Calculated properties

Formula	Symmetry	Functional	Lowest Γ-point optical phonon frequency from a machine-learned potential (negative if imaginary) [cm⁻¹]	ω_max(Γ) (MLIP, no LO-TO splitting) [cm⁻¹]	Lowest phonon frequency at cell-doubling wavevectors from a machine-learning potential (negative if imaginary) [cm⁻¹]	Largest imaginary phonon frequency from a machine-learning potential (given as negative, 0 if none) [cm⁻¹]	Maximum phonon frequency (machine-learning potential) [cm⁻¹]
Sr4Ni2V2O11	R-3m	a learned potential, harmonic, on a structure that the potential relaxed and DFT didn't	-151	929	-151	-151	971